DFT results

[PBEsol+U+V] CoCO3 in R-3c: d character of the VBM (PBEsol+U+V) = 11 %, average U value from linear response theory = 7.85 eV, mean linear-response V (metal–ligand) = 0.95 eV
[PBEsol+U+V] Ag2 Fe1 O8 Rb1 V2 in P-3, No. 147: d character of the VBM (PBEsol+U+V) = 54 %, average U value from linear response theory = 6.56 eV, mean linear-response V (metal–ligand) = 1.36 eV
[PBEsol+U+V] F2 Fe1 O6 S2 in P-1, No. 2: d character of the VBM (PBEsol+U+V) = 14 %, average U value from linear response theory = 8.11 eV, mean linear-response V (metal–ligand) = 1.32 eV
[PBEsol+U+V] Fe1 O8 S2 Tl1 in C2/m, No. 12: d character of the VBM (PBEsol+U+V) = 1 %, average U value from linear response theory = 7.17 eV, mean linear-response V (metal–ligand) = 1.73 eV